{"formula": "CoAlGe", "sg": "P4/nmm", "case": "+2% biaxial strain in the (110) plane, other dimensions held", "xc": "DFT-r2SCAN", "theoretical electronic band gap [eV]": 0.0}
{"formula": "AlMo₂Ti", "sg": "F4̄3m", "xc": "DFT-HSE06", "theoretical electronic band gap [eV]": 0.0}
{"formula": "AuHfIn", "sg": "F4̄3m", "xc": "HSE12", "theoretical electronic band gap [eV]": 0.7}
{"formula": "FrO₄Rb₂Ta", "sg": "I4̄2m", "xc": "DFT-HSE06", "theoretical electronic band gap [eV]": 4.7}
{"formula": "Mg₂Pb₃S₅", "sg": "R3̄m", "case": "cell parameters taken from Pb₃Cd₂S₅", "xc": "DFT-HSE06", "theoretical electronic band gap [eV]": 1.3}
{"formula": "Cl₂SSeY₂", "sg": "Pmm2", "xc": "DD-PBE0", "theoretical electronic band gap [eV]": 4.1}
{"formula": "MoAl4", "sg": "I4/m", "case": "on the lattice of CoAl4", "xc": "DFT-HSE06", "theoretical electronic band gap [eV]": 0.0}
{"formula": "MgZnSeTe", "sg": "R3m", "xc": "DFT-PBEsol", "theoretical electronic band gap [eV]": 1.5}
{"formula": "AuBO₂", "sg": "C2/m", "case": "cell parameters taken from AgBO₂", "xc": "optB86b-vdW", "theoretical electronic band gap [eV]": 1.2}
{"formula": "GeSSc₂Te₃", "sg": "R3m", "xc": "LDA (VWN)", "theoretical electronic band gap [eV]": 0.0}
{"formula": "Sr2Ag3AuAl6", "sg": "P-6m2", "xc": "DFT-HSE06", "theoretical electronic band gap [eV]": 0.0}
{"formula": "Mg₄SeTe₃", "sg": "R3m", "case": "cell parameters taken from Mg₄STe₃", "xc": "DFT-HSE06", "theoretical electronic band gap [eV]": 2.9}